Computed values

formula  symmetry  theory  remark  result
U2PH2S  P-3m1  DFT (r2SCAN)  -  imaginary dielectric function ε_2 (interband only) at 3 eV 9.2; imaginary dielectric function ε_2 (interband only) at 5 eV 7.3
CsNpSeS  P-3m1  hybrid DFT (HSE06)  -  calculated electronic band gap 0.99 eV
Zr4Ni7Ge6  Im-3m  DFT (r2SCAN)  -  principal EFG component V_zz at the Zr site 10.7 ×10²¹ V/m²; electric field gradient asymmetry η at the zirconium nucleus 0.00; magnitude of e²qQ/h at the Zr site 45.7 MHz; highest ν_NQR(Zr) 13.7 MHz; principal EFG component V_zz at the Ge site 7.58 ×10²¹ V/m²; electric field gradient asymmetry η at the germanium nucleus 0.00
Mg2WB6  P6/mmm  DFT (r2SCAN)  -  formation energy per atom -0.29 eV atom⁻¹
Cs2PdI2Br2  Pmm2  hybrid DFT (HSE06)  -  calculated E_g (direct) 2.40 eV; calculated band gap including spin-orbit coupling 1.98 eV; calculated minimum direct band gap with spin-orbit coupling 2.24 eV
Cs3KCd2Pb2  Pm  r2SCAN shifted to the HSE06 gap  -  calculated onset–gap separation (E_onset − E_gap) 0.10 eV; direct absorption edge (α = 10 μm⁻¹) 1.41 eV; coefficient of direct absorption for 589 nm light 60 per μm; theoretical maximum power conversion efficiency of a 0.5 μm thick solar cell from direct absorption 16.6 %
LaCuMgS3  P21/m  DFT (r2SCAN)  -  band gap pressure coefficient -6.4 meV/GPa; calculated band-gap deformation potential dE_g/d ln V 0.42 eV; calculated change in the smallest direct energy gap per unit volumetric strain 0.13 eV; bulk modulus (K) 65.9 GPa
L10 CoNi  -  DFT (r2SCAN)  metallic, and in good metals electrons carry most of the heat  electronic thermal conductivity at 300 K from the Wiedemann–Franz law (PBEsol) 390 W m⁻¹ K⁻¹; B/G 2.47; compressional wave velocity 6.13 km s⁻¹; shear wave velocity 3.14 km s⁻¹; average sound speed v_avg 3.52 km s⁻¹; Θ_D 477 K; minimum phonon thermal conductivity 1.4 W m⁻¹ K⁻¹
Rb2TlBi  P21/m  r2SCAN+rVV10  -  atomic volume 44.7 A^3/atom
Ba2AgAu3Sn4  P-4m2  DFT (r2SCAN)  -  real permittivity ε′ at 633 nm -2.9; ε_2 at 633 nm 11
Ca2CoSi  R3m  r2SCAN+rVV10  -  atomic volume 25.6 A^3/atom
ZrNbGa6  P4/mmm  DFT (r2SCAN)  -  CIELAB lightness L* 78; CIELAB a* -3; CIELAB yellow-blue coordinate b* -4; CIELAB chroma C* 4